Computed values

Sn-doped Ru at 450 K / r²SCAN / Gibbs energy of GB segregation -0.703 eV / segregation energy at the most favorable site -0.978 eV / volume misfit of the solute atom 5.986 Å³
I-doped Co at 750 K / r²SCAN / Gibbs energy of GB segregation -1.430 eV / segregation energy at the most favorable site -1.499 eV / volume misfit of the solute atom 10.242 Å³